Simulation summary

When a surface Al atom (bonded to 6 Ni and 4 Al, and to O of the adsorbate; 0.1 Å above the adsorbate-free surface's top heavy atom; one of 2 alike) beside intact adsorbed O3 on bare NiAl(110) (coverage 1.08 per nm²) is calculated with r2SCAN ΔSCF on r2SCAN+rVV10 geometries (remark: its lab check passed, but had no case like this; at best metastable, as a reacted form is lower), the EB(Al 2p3/2) − EB(substrate Al 2p3/2) is 0.37 eV, the Al 2p3/2 XPS shift due to initial-state effects, measured from the substrate's own peak is 0.42 eV and the final-state component of the Al 2p3/2 CLS (referenced to the substrate line) is -0.05 eV.